Calculated properties

BaS [F-43m] by r²SCAN → formation energy from the elements -2.15 eV/atom; vs lab value: BaS (Fm-3m): formation enthalpy = -460 kJ/mol (298 K)
Al₂LaO₆Sc [R32, #155] by GGA-PBE → formation energy from the elements -3.16 eV/atom
FeNi [Pm3̄m, #221] by MACE-MPA-0 (machine-learned potential) → formation energy from the elements 0.06 eV/atom
MgO₆Sn₂Zn [R3, #146] by GGA-PBE → formation energy from the elements -1.80 eV/atom